First-principles data

With DFT (PBEsol), we obtain for the band of the Si-O stretch of OH bonded to Si (mixed with the motion of the slab's own bonds; the lower in wavenumber of 2 such; 4 modes per cell) at the reacting site before the step O-H* + SiMe3(OEt) → O-SiMe2(OEt)* + CH4 on OH-terminated amorphous SiO2 (4.1 OH nm⁻²) (slab model with a cell area of 1.5 nm²) (remark: not checked against measurements; one small patch, and a learned potential made the glass) an infrared intensity (per cell, field normal to the surface) of 230 km/mol.